DFT results

Within r²SCAN+rVV10, an N atom (bonded to 2 C and Sn; one of 3 alike) of intact adsorbed Sn(NMe2)4 on α-cristobalite SiO2(101) with 4.9 F per nm² (coverage 0.61 per nm²) is found to have a N–C bond length of 1.46 Å, a N–Sn bond length of 2.04 Å and a height above the topmost non-hydrogen atom of the adsorbate-free surface of 1.6 Å.
Within r²SCAN+rVV10, an N atom (bonded to 2 C, and to Pt of the surface) of intact adsorbed pyridine on clean Pt(111) (adsorbed at an areal density of 0.94/nm²) is found to have a N–C bond length of 1.39 Å, a N–Pt bond length to the surface of 2.13 Å and a height above the topmost non-hydrogen atom of the adsorbate-free surface of 2.1 Å.
The nitrogen interstitial in 3C-silicon carbide (3C, charge state 0, point group C2v) was studied in r2SCAN, where its nitrogen–carbon bond distance in the defect center equals 1.388 Å and its net integrated spin magnetization equals 1 μ_B.
Within r²SCAN+rVV10, an N atom (bonded to 2 C and Hf; accepting an H bond from O; one of 3 alike) of intact adsorbed Hf(NMe2)4 on hydroxylated MgO(111), with 13.1 bridging OH per nm² (coverage 1.09 per nm²) is found to have a N–C bond length of 1.45 Å, a N–Hf bond length of 2.10 Å, a r(H···A) as hydrogen-bond acceptor from O–H of 1.95 Å and a height above the topmost non-hydrogen atom of the adsorbate-free surface of 2.7 Å.
An N atom (in C6H18N3Sn; bonded to 2 C and Sn) of the adsorbed product of the step Sn(NMe2)4 → Sn(NMe2)3* + NMe2* on clean Ge(100)-p(2×2) with buckled dimers (adsorbed at an areal density of 0.78/nm²) was studied in r²SCAN+rVV10 (remark: the product may have lower forms), where its N–C bond length equals 1.45 Å, its N–Sn bond length equals 2.05 Å and its height above the topmost non-hydrogen atom of the adsorbate-free surface equals 3.6 Å.
Within r²SCAN+rVV10, an N atom (in C4H13N2OTi; bonded to 2 C and Ti, and to Ga of the surface) of the adsorbed product of the step O-Ti(NMe2)3* + H2O → O-Ti(NMe2)2(OH)* + HNMe2 (earlier: Ti(NMe2)4 binds at O-H and loses NMe2 as HNMe2) on am-InGaZnO4 with a surface OH concentration of 6.9 per nm² (adsorbed at an areal density of 0.86/nm²) (remark: one small patch, and a learned potential made the glass; the surface is metastable, as it has a lower form; the product may have lower forms) is found to have a N–C bond length of 1.47 Å, a N–Ti bond length of 2.19 Å, a N–Ga bond length to the surface of 1.95 Å and a height above the topmost non-hydrogen atom of the adsorbate-free surface of 0.7 Å.